Calculated properties

formula; symmetry; case; theory; remark; result
bare Rh(111); -; "band of the in-plane vibration of H bonded to three Rh (the higher in wavenumber of 2 such; one mode per cell) at the reacting site before the step Et* + H* → C2H6 (earlier: C2H6 dissociates at a bond to H), 1.0 nm² cell"; r2SCAN+rVV10; such values missed their lab check in r2SCAN+rVV10; "harmonic vibrational wavenumber ν̃ 856 1/cm; harmonic frequency with H replaced by D 606 1/cm"
fluorinated monoclinic HfO2(001) surface with 7.6 bridging F atoms per nm²; -; "C atom (in C5HF6O2; bonded to 3 F and C; C-F 1.32 to 1.39 Å, C-C 1.55 Å) of reacted hexafluoroacetylacetone (enol) (split into C5HF6O2 (on Hf) and H (on O)), surface coverage 0.95 nm⁻²"; HSE06 ΔSCF on r2SCAN+rVV10 geometries; "its lab check passed, but had no case like this; one of several forms of this termination; the surface is metastable, as it has a lower form; other products may be lower; less sure, as electrons probably drifted into a level that the hole pulls down"; EB(C 1s) (adsorbate-free surface E_vac = 0, calibrated to one experimental line) 298.78 eV
amorphous form of Ga2O3; -; "O atom (neighbours Ga at 1.85 Å (which has 4 O), Ga at 1.91 Å (5 O), Ga at 1.96 Å (5 O); 2.31 Å from the defect) at an O vacancy (charge +2; the missing O was bonded to 4 Ga; nearest metals Ga at 2.1 Å, Ga at 2.2 Å, Ga at 2.3 Å, Ga at 2.5 Å and Ga at 3.4 Å), 1 eV broadening, energies calibrated against the measured ZnO peak"; LAK with a full core hole on r2SCAN geometries; "such values missed their lab check; a learned potential made the glass"; "photon energy at which the O K-edge absorption cross section first reaches 0.25 Mb 532.52 eV; intensity-weighted mean energy of the O K-edge absorption (528–548 eV) 538.83 eV; energy of the 1st of 4 peaks in the oxygen K-edge X-ray absorption spectrum 533.6 eV; O K-edge photoabsorption peak location (no. 2 of 4) 535.4 eV; O K-edge absorption peak energy (3rd of 4 peaks) 537.2 eV; E_peak (O K-edge XAS, peak 4 of 4) 541.7 eV"
gaseous PH2SiF3; -; -; ωB97X-D3(BJ); -; molecular dipole moment 1.86 D
amorphous In-Ga-Zn-O (In:Ga:Zn = 2:1:1); -; "O atom (bonded to 3 In and 1 Zn; 2.68 Å from the defect) at an O vacancy (charge 0; the missing O was bonded to 3 In and 1 Zn; nearest metals Zn at 1.5 Å, In at 2.1 Å, In at 2.1 Å, In at 2.6 Å and In at 3.5 Å)"; HSE06 on r2SCAN geometries; "such values missed their lab check; a learned potential made the glass; it may ionize in a larger cell"; nuclear quadrupole coupling constant C_Q of ¹⁷O 1.76 MHz
Si→Al substitution at the coincident-site-lattice interface of C54 TiSi2(001) and TaN(0001) (WC type, Ta-terminated); -; preferred site, 1 solute/1.38 nm², 7:19 surface cells, twisted by 4.2°, TaN strained by -1.2% and -1.8% in plane, shortest axis a and longest c; DFT (r2SCAN); "an idealized interface, with no sites tried inside the TaN; the host has moments that may be an artifact"; "distance between the aluminum solute and its closest silicon neighbor 2.52 Å; distance between the aluminum solute and its closest titanium neighbor 2.61 Å; distance between the aluminum solute and its closest tantalum neighbor 2.63 Å; Bader charge on the Al solute atom 0.86 e; volume of the Voronoi polyhedron around the Al solute 15.9 Å3"
Ca atom inserted into amorphous SiOCN containing 11% H; -; mean over the most stable site of each cell; DFT (r2SCAN); "not checked against measurements; the glass is a bond-switching model; a charge between them is left out, as it didn't stay on the guest"; trap level Et − Ev (2+/0) 2.17 eV
hydroxylated anatase TiO2(001) surface (4.7 terminal OH/nm²); -; "surface O atom (bonded to H and 2 Ti; 1.1 Å below the adsorbate-free surface's top heavy atom) beside intact adsorbed ClF3, surface coverage 0.78 nm⁻²"; HSE06 ΔSCF on r2SCAN+rVV10 geometries; "its lab check passed, but had no case like this; the real surface's full reconstruction is left out; partly dissociated, with a bond stretched by over 18%"; "EB(O 1s) (adsorbate-free surface E_vac = 0, calibrated to one experimental line) 537.39 eV; XPS chemical shift of O 1s from the substrate component 1.63 eV"
HfSiO4; I41/amd; complex of an Al-for-Si substitution and an O vacancy, charge +1, Cs symmetry, atom: the defect's Al, with 4 O as neighbours; DFT (r2SCAN); -; "on-site force constant along the stiffest axis (all other atoms fixed) 47.8 eV/Å²; on-site force constant along the intermediate principal axis (all other atoms fixed) 27.1 eV/Å²; on-site force constant along the softest direction (all other atoms fixed) 11.5 eV/Å²"
amorphous In-Ga-Zn-O (In:Ga:Zn = 4:1:1); -; "H atom (of a hydroxyl; nearest O at 0.968 and 2.38 Å; its O has In at 2.21 Å (which has 5 O), In at 2.39 Å (5 O), In at 2.41 Å (5 O)) at interstitial H (charge -1; as a hydroxyl; nearest metals In at 2.6 Å, In at 2.7 Å, In at 2.7 Å, In at 2.7 Å and In at 2.7 Å)"; DFT (r2SCAN); "such values missed their lab check, which had only other elements; a learned potential made the glass; the structure isn't a minimum in HSE06; it may ionize in a larger cell; metals trap two of the electrons, and in HSE06 such forms are almost never as stable as charge +1"; "²H quadrupole coupling C_Q (eQV_zz/h) 0.290 MHz; electric-field-gradient (EFG) asymmetry η 0.02"
a 5-atom Pd cluster on Ti(0001); -; lowest flat-lying form; DFT-PBEsol; "the program warned about an electronic state; the slab's magnetism may be an artefact"; "shortest Pd-Pd distance in the cluster 2.74 Å; d_min(Ti_surf) 2.41 Å; net spin magnetization of the cluster by Hirshfeld partitioning 0.0 μB; adhesion energy from a single-point free-cluster reference at the supported geometry (positive if bound) 21.50 eV"
amorphous In-Ga-Zn-O (In:Ga:Zn = 3:2:1); -; "In atom (bonded to 6 O; 3.71 Å from the defect) at an O vacancy holding one H (charge +1; as H on metal; the missing O was bonded to 4 In; nearest metals In at 2.0 Å, In at 2.2 Å, In at 2.2 Å, In at 2.3 Å and Ga at 3.3 Å)"; HSE06 on r2SCAN geometries; "such values missed their lab check, which had only other elements; a learned potential made the glass"; ¹¹⁵In nuclear quadrupole coupling constant (C_Q) 273 MHz